Task: estimate the PET-OMAD-S (machine-learned potential) result for SrPb2Te3 (P-3m1).
Answer: formation enthalpy -0.8 eV/atom

Task: estimate the DFT (PBEsol) result for BaCu2TiS3Se (P1) (remark: without LO-TO splitting).
Answer: highest-frequency Γ mode without LO–TO splitting 435 cm-1

Q: What does DFT (PBEsol) give for Rh2PtNiAl4 (R-3m) (+1.5% shear, axes [1-100] and [0001])?
A: The average DOS within approximately ±0.2 eV of the Fermi level is 0.572 states/eV per atom, the strain-induced change in total energy is 0.092 meV per atom and the shearing stress (τ) is 0.170 GPa.

Task: estimate the DFT (PBEsol) result for Mn3FeAg2Al6 (I4mm).
Answer: formation enthalpy -0.2 eV/atom

Task: estimate the r2SCAN meta-GGA result for Rh3PtAl4 (Pmmm) (remark: without LO-TO splitting).
Answer: highest-frequency Γ mode without LO–TO splitting 337 cm-1

Q: What does PET-OMat-S+D3(BJ) (machine-learned potential) give for In3AlP3Sb (Pmm2) (biaxially strained by +3% in the (100) plane)?
A: The strain-induced change in total energy is 17.17 meV per atom and the avg. in-plane stress (+ = tension) is 3.416 GPa.

Task: estimate the DFT (PBEsol) result for InGa (P4/mmm) (cell parameters taken from InSn) (remark: doubtful).
Answer: Fermi-surface average of vF 12.06 10⁵ m/s

Q: What does MACE-MPA-0 (machine-learned potential) give for CaScNi2Ga2 (P-3m1)?
A: The K0 is 65 GPa.

Q: What does r2SCAN meta-GGA give for Al5P2AsSb2 (I-4m2)?
A: The lowest zone-centre optic mode frequency (negative when imaginary) is 59.97 cm-1.

Task: estimate the r2SCAN meta-GGA result for ZrVC (C2/m).
Answer: mean distance between the vanadium site and the 3 closest atoms 2.029 angstrom

Task: estimate the SevenNet-0 (machine-learned potential) result for RbIF6 (R-3).
Answer: K0 7 GPa

Q: What does HSE06 hybrid DFT give for CoMo3 (Immm) (uniaxially strained by -0.5% along [001])?
A: The volume per atom is 15 Å^3/atom.

Q: What does DFT (PBEsol) give for TaV3C2N2 (P3m1) (remark: without LO-TO splitting)?
A: The highest-frequency Γ mode without LO–TO splitting is 692 cm-1.

Q: What does HSE12s give for SrCa2Zn (P4/mmm)?
A: The volume per atom is 38 Å^3/atom.

Q: What does DFT (PBEsol) give for MoCuAl4 (P4/mmm)?
A: The K0 is 107 GPa.

Q: What does HSE06 hybrid DFT give for Ca2BiSbO6 (C2/m) (on the lattice of Ca2InSbO6) (remark: without LO-TO splitting)?
A: The highest-frequency Γ mode without LO–TO splitting is 794 cm-1.

Q: What does BEEF-vdW give for Y4AsP2Se (P2/m)?
A: The K0 is 81 GPa.

Task: estimate the DFT (PBEsol) result for Ta4Nb3 (P6/mmm) (biaxially strained by -1.2% in the (0001) plane) (remark: without LO-TO splitting).
Answer: highest-frequency Γ mode without LO–TO splitting 340 cm-1

Q: What does DFT-LDA give for Ge2Si5C (Amm2)?
A: The formation enthalpy is 0.3 eV/atom.

Task: estimate the Stillinger-Weber (force field) result for Cd3ZnTe2S2 (Pmm2).
Answer: volume per atom 28 Å^3/atom

Task: estimate the WC result for VGeP (P4/nmm).
Answer: calculated band gap 0.0 eV

Task: estimate the rev-vdW-DF2 result for Ru3CN2 (Amm2).
Answer: formation enthalpy 0.6 eV/atom

Q: What does r2SCAN meta-GGA give for BeCuAs (R-3m) (on the lattice of BeCuP)?
A: The mean NN distance is 2.276 angstrom and the mean distance between the arsenic site and the 8 closest atoms is 2.311 angstrom.

Task: estimate the SevenNet-l3i5 (machine-learned potential) result for ZrCuIn (P6_3mc) (cell parameters taken from ZrAuIn).
Answer: lowest zone-centre optic mode frequency (negative when imaginary) 71.77 cm-1